DFT results

ωB97X-D3(BJ) run on protolytic elimination of CH₃CHCH₂ from Rh(CH₂CHCH₂)(CO)₂ + HBr to form RhBr(CO)₂ in the gas phase finished: entropy change from separated reactants to the transition state on the singlet potential energy surface at 298 K and 1 bar = -146.6 J/(mol K), ΔZPVE from the separated reactants to the singlet TS = 2.3 kJ/mol
ωB97X-D3(BJ) run on protolytic elimination of HCl from SiCl₂(OH)₂ + H₂O to form SiCl(OH)₃ in the gas phase finished: entropy change from separated reactants to the transition state on the singlet potential energy surface at 298 K and 1 bar = -170.7 J/(mol K), ΔZPVE from the separated reactants to the singlet TS = 13.0 kJ/mol
ωB97X-D3(BJ) run on the gas-phase protolysis InCl3 + CH3C(O)OH → In(CH3C(O)O)Cl2 + HCl finished: entropy change from separated reactants to the transition state on the singlet potential energy surface at 298 K and 1 bar = -160.3 J/(mol K), ΔZPVE from the separated reactants to the singlet TS = -7.9 kJ/mol
ωB97X-D3(BJ) run on protolytic elimination of HCl from Al(CH₃)₂Cl + PH₃ to form Al(CH₃)₂(PH₂) in the gas phase finished: entropy change from separated reactants to the transition state on the singlet potential energy surface at 298 K and 1 bar = -153.0 J/(mol K), ΔZPVE from the separated reactants to the singlet TS = -2.3 kJ/mol
ωB97X-D3(BJ) run on the gas-phase protolysis MoI4 + HCOOH → Mo(HCOO)I3 + HI finished: entropy of activation at 298 K and 1 bar relative to the separated reactants on the triplet path = -155.8 J/(mol K), zero-point vibrational energy (ZPVE) contribution to the enthalpy of activation from the isolated reactants on the triplet surface = -11.1 kJ/mol
PBE0-D3(BJ) run on gas-phase reaction Nb((CH3)3CN)(N(CH3)2)3 → NbH((CH3)3CN)(N(CH3)2)2 + CH3NCH2 (remark: the same calculation in ωB97M-V missed its lab check on main-group barriers; the saddle lies below the separated products) finished: transition-state entropy relative to reactants at 298 K and 1 bar, one step = -15 J/(mol K)
ωB97X-D3(BJ) run on NiCl₂(g) + CH₃C(O)OH(g) → Ni(CH₃C(O)O)Cl(g) + HCl(g) finished: entropy of activation at 298 K and 1 bar relative to the separated reactants on the triplet path = -149.1 J/(mol K), zero-point vibrational energy (ZPVE) contribution to the enthalpy of activation from the isolated reactants on the triplet surface = -12.3 kJ/mol